When aqueous Si–C bond cleavage in the low-k SiCOH model cluster Si(OH)₂F–CH₃ by H2O with the assistance of ethylenediamine (3 additional explicit H₂O, etchant at 1 mol L⁻¹, associative reaction path) is calculated with PBE0-D3(BJ)/SMD//B3LYP-D4 (remark: this method missed its lab check), the Gibbs energy change ΔG for forming the prereaction complex from the separated reactants at 25 °C is -6.5 kJ mol⁻¹, the relative Gibbs free energy of TS1 (Si-O bond forming and 2 H transfers, 25 °C, separated reactants set to zero) is 48.1 kJ mol⁻¹, the free energy of the adduct intermediate relative to the isolated reactants at 25 °C is 28.2 kJ mol⁻¹, the ΔG‡ of TS2 for Si–C cleavage with 2 H transfers at 25 °C, measured from the separated reactants is 127.8 kJ mol⁻¹ and the G_rel of the product complex (25 °C, reference: infinitely separated reactants) is -90.7 kJ mol⁻¹.

When the reaction SiH3Cl* → SiH3* + Cl* on Si-terminated Mo3Si(110) precovered with 17.0 O per nm² (1.35 nm² cell) is calculated with r2SCAN+rVV10//rev-vdW-DF2 (remark: the same calculation in rev-vdW-DF2 missed its lab check on clean surfaces' barriers; the layer has a lower arrangement that the search missed; the barrier may be too high, as the path starts above the reactants' lowest state; the surface itself rearranges; counts from the reactant's rearranged layer; the top may be too high, as its layer is in a higher form than the reactant's; the search may have missed a lower arrangement of the layer; may include a further rebuilding of the surface; it binds differently on the clean surface), the transition-state energy relative to that on the clean surface, both referenced to the gas phase is 4.11 eV.

When a Si atom (bonded to 1 H at 1.50 Å and 3 O at 1.61 to 1.63 Å; bonded to the added H; 1.1 Å into the amorphous SiO2 from the interface) at interstitial H (charge -1; 0.5 Å into the amorphous SiO2 from the interface) in a stack of layer of (001)-oriented m-HfO₂ with an amorphous SiO₂ underlayer is calculated with r2SCAN ΔSCF on HSE06 geometries (remark: atoms' shifts narrowly missed their lab check; one small model of the interface; the frozen core made Si's shifts 12% too large in test molecules), the change in the same atom's Si 2p binding energy on introducing the defect is -0.86 eV.

When an O vacancy complexed with NH near the amorphous HfO₂/monolayer WSe₂ interface (at a depth of 2.0 Å in amorphous HfO₂ from interface 1) is calculated with HSE06+D3(BJ) (remark: one site in one model; the passivant doesn't stay bonded at the defect; this method missed its lab check), the Fermi contact coupling of 1H at the atom carrying the most spin, charge state -1 is 993.9 MHz.